Computed values

| Compound | Space group | Theory | Result |
|---|---|---|---|
| Li6TlSn8Br24 | C2 | the Bethe-Salpeter equation (on r²SCAN's bands) | Eb^BSE (lowest singlet exciton) 0.449 eV; energy difference ΔE between the first non-dark singlet state and the lowest singlet state 78 meV; exciton singlet–triplet splitting 23.4 meV |
| MgCuLiSiS4 | P21, No. 4 | HSE06 | theoretical energy band gap 3.60 eV |
| Sr16Co7PdMo8O48 | P-1 | HSE06 | formation enthalpy -2.36 eV/atom |
| Mg8PbSi7F48 | P1, No. 1 | r²SCAN | formation enthalpy -3.46 eV/atom |